Computed values

Crystal & Symmetry & System & Method & Computed E$_{CBM}$ − E$_{VBM}$ of the bands used [eV] \\
\hline
Li$_{2}$Si$_{2}$O$_{5}$ & #37 & temperature: 300, carriers: electrons, doping: 19 & r²SCAN's bands with HSE06's correction to the gap (without spin-orbit coupling) & 7.12 \\